Simulation summary

crystal	symmetry	theory	E<sub>f</sub> [eV per atom]
C<sub>28</sub>H<sub>34</sub>N<sub>4</sub>	P-1, No. 2	r²SCAN+rVV10	-0.06